{"formula": "HfW2GeO8", "sg": "Immm", "xc": "TPSS", "remark": "doubtful: it includes the strain energy of another functional's geometry", "formation energy [eV/atom]": -2.13}
{"formula": "CrGe2Se2S", "sg": "Immm, #71", "xc": "PET-OMat-S (machine-learned potential)", "highest zone-centre vibration of the computed cell [cm⁻¹]": 204.5}
{"formula": "AlIn2Sb3 (100)", "sg": "I-4m2, #119", "case": "slab thickness = 6.8 Å", "xc": "PBE+D3(BJ)", "remark": "doubtful: the gap is so narrow that the bands may be crossed or inverted", "calculated smallest direct gap [eV]": 0.573}
{"formula": "SnO2", "sg": "P3_121, #152", "xc": "GGA-PBEsol", "lattice constant a [Å]": 5.227, "lattice constant c [Å]": 6.258, "density [g/cm³]": 5.071, "mean distance to the nearest neighbour [Å]": 1.957, "shortest distance between two atoms [Å]": 1.957, "experiment": "SnO2 (cassiterite, P42/mnm): density = 6.99 g/cm³ (pure material)"}